TbMg6Ru in P4mm by DFT-r2SCAN (remark: 4f moments left out) → net magnetic moment μ 0.00 μB/atom
Ba3BiO3Br3 in R3m by HSEsol → net magnetic moment μ 0.00 μB/atom